## Ga1 Rh2 Sc1 (space group Cmcm)
DFT (PBEsol) results
formation energy per atom: -0.78 eV per atom

## Co5 Mo1 Ti1 W1 (space group Amm2)
DFT (PBEsol) results
formation energy per atom: -0.09 eV per atom